Calculated properties

α-cristobalite SiO2(101) surface with a single-silanol density of 4.9 nm⁻², reaction Ru(tmm)(CO)3 → Ru(tmm)(CO)2* + CO (Ru(tmm)(CO)3 = tricarbonyl(trimethylenemethane)ruthenium), lateral cell area 1.63 nm², under 10 Pa of gas by transition-state theory on ωB97M-V//r²SCAN+rVV10 (remark: r2SCAN+rVV10 missed its lab check on sticking probabilities; a lower path may exist) => activation energy of the reaction from the adsorbed state, from the local Arrhenius slope at 250 °C 1.59 eV, common logarithm of the forward reaction rate coefficient (per second, from the adsorbed state) at 250 °C -2.5, log10(k_rev/s⁻¹) at 250 °C 9.0, log10 of the reactive sticking coefficient at 250 °C -14.6
Cu(111) (clean surface), reaction Ru(EtCp)(NC4H4) → C11H12NRu* + H* (by C-H scission; Ru(EtCp)(NC4H4) = (ethylcyclopentadienyl)(pyrrolyl)ruthenium) at a full inhibitor layer of butanethiol (bound by BuSH → C4H9S* + ½ H2; 6.1 per nm²), less one molecule per cell,, lateral cell area 1.48 nm², under 10 Pa of gas by transition-state theory on rev-vdW-DF2//r²SCAN+rVV10 (remark: not checked against measurements; with estimated vibrations) => activation energy of the reaction from the adsorbed state, from the local Arrhenius slope at 250 °C 2.98 eV, common logarithm of the forward reaction rate coefficient (per second, from the adsorbed state) at 250 °C -15.0, log10(k_rev/s⁻¹) at 250 °C 8.7, log10 of the reactive sticking coefficient at 250 °C -28.9
Ru(0001) (clean surface), reaction HfCl4 → HfCl3* + Cl* at a full inhibitor layer of butylsilane (bound by SiH3(nBu) → SiC4H10* + H2; 6.3 per nm²), less one molecule per cell,, lateral cell area 1.57 nm², under 10 Pa of gas by transition-state theory on r²SCAN+rVV10 (remark: not checked against measurements; from a constrained structure, not a true saddle; the inhibitors move aside, over an unknown barrier; the reference layer relaxed to a lower form; the top may be a constrained point on the way into the layer; with estimated vibrations) => activation energy of the reaction from the adsorbed state, from the local Arrhenius slope at 250 °C 2.27 eV, log10(ν / s⁻¹) of the reaction out of the adsorbed state at 250 °C 12.4, common logarithm of the forward reaction rate coefficient (per second, from the adsorbed state) at 250 °C -9.5, log10(k_rev/s⁻¹) at 250 °C -0.6, log10 of the forward turnover frequency in s⁻¹ at 250 °C, neglecting the reverse reaction -19.3
W(110) (clean surface), reaction Ru(acac)3 → C15H20O6Ru* + H* (by C-H scission; Ru(acac)3 = tris(acetylacetonato)ruthenium), lateral cell area 1.48 nm², under 10 Pa of gas by transition-state theory on r²SCAN+rVV10 (remark: this method missed its lab check on sticking probabilities; a lower path may exist; crowded by its periodic images; the adsorbed molecule has a nearly broken bond) => activation energy of the reaction from the adsorbed state, from the local Arrhenius slope at 250 °C 2.11 eV, log10(ν / s⁻¹) of the reaction out of the adsorbed state at 250 °C 14.6, common logarithm of the forward reaction rate coefficient (per second, from the adsorbed state) at 250 °C -5.8
TiN (100), bare, reaction [C6H6N]* + InMe3 → Me* + [C6H6N]InMe2* (InMe3 = trimethylindium) at a full inhibitor layer of aniline (bound by aniline → C6H6N* + ½ H2; 4.5 per nm²), less one molecule per cell,, lateral cell area 1.78 nm², under 10 Pa of gas by transition-state theory on r²SCAN+rVV10 (remark: not checked against measurements; with estimated vibrations) => activation energy of the reaction from the adsorbed state, from the local Arrhenius slope at 250 °C 1.17 eV, log10(ν / s⁻¹) of the reaction out of the adsorbed state at 250 °C 13.2, common logarithm of the forward reaction rate coefficient (per second, from the adsorbed state) at 250 °C 1.8, log10(k_rev/s⁻¹) at 250 °C 5.9, log10 of the forward turnover frequency in s⁻¹ at 250 °C, neglecting the reverse reaction -2.7
clean a-HfO2 surface, reaction Ru(tmm)(CO)3 → Ru(tmm)(CO)2* + CO (Ru(tmm)(CO)3 = tricarbonyl(trimethylenemethane)ruthenium), lateral cell area 1.19 nm², under 10 Pa of gas by transition-state theory on ωB97M-V//r²SCAN+rVV10 (remark: r2SCAN+rVV10 missed its lab check on sticking probabilities; one patch of a glass that a learned potential made; the adsorbed molecule has a nearly broken bond) => activation energy of the reaction from the adsorbed state, from the local Arrhenius slope at 250 °C 1.32 eV, common logarithm of the forward reaction rate coefficient (per second, from the adsorbed state) at 250 °C 1.0